Simulation summary

| Crystal | Space group | System | Functional | Result |
|---|---|---|---|---|
| ordered Hg0.25Zn0.75Te0.75Se0.25 | Cm | - | r2SCAN meta-GGA | average electron effective mass 0.08 mₑ |
| α-Sr2VO4 | - | - | DFT (PBE) | net spin moment 0.12 μB per atom |
| IrPd (1 1 0) | P4/mmm | 9.7 Å thick | DFT (PBEsol) | average DOS within approximately ±0.2 eV of the Fermi level 1.534 states/eV per atom |
| WC-type NbN | P-6m2 | V substituting for Nb, 1 in 18 | DFT (PBEsol) | average DOS within approximately ±0.4 eV of the Fermi level 0.138 states/eV per atom |